Simulation summary

We ran r2SCAN+rVV10 on the reaction SiH2Cl* → SiHCl* + H* (decomposition of an adsorbed fragment; the group's H moves to a surface Si atom that is two bonds from its site, and its Si atom bonds to a surface Si atom that is two bonds from its site) at the two atoms of one dimer (Si-SiH2Cl and Si-Cl) on otherwise clean Si(001)-2×1 at ε∥ = −3.0% (2.22 nm² surface cell) (remark: the saddle may be that of another motion) and found that its transition-state interatomic distance of the H–Si bond made in the reaction is 1.51 Å, its d(Si–Si) at the TS (bond formed) is 4.52 Å, its transition-state interatomic distance of the Si–H bond broken in the reaction is 3.17 Å and its minimum possible magnitude of the imaginary frequency at the saddle point is 24 1/cm.